Simulation summary

When one CH4 molecule in amorphous TiSi2O6 (at one cell's bottleneck, in a ring of 3 Ti, 4 Si and 7 O atoms, centred 2.17 Å from the nearest atom of the undisturbed glass, closest contact H to O 2.09 Å) is calculated with PBE0-D3(BJ) on r²SCAN+rVV10 geometries (remark: not checked against measurements; a learned potential made the glass; counted from a lower form of the glass), the percolation barrier for diffusion through the glass, measured from the deepest site is 1.84 eV.
When one H2 molecule in LaAlO3 in the amorphous state (at one cell's bottleneck, in a ring of 1 Al, 3 La and 4 O atoms, centred 1.83 Å from the nearest atom of the undisturbed glass, closest contact H to O 1.89 Å) is calculated with r²SCAN+rVV10 (remark: not checked against measurements; a learned potential made the glass; for the intact gas, which may also react with the glass; a lower path may be missing; a structure isn't fully relaxed), the percolation barrier for diffusion through the glass, measured from the deepest site is 1.38 eV.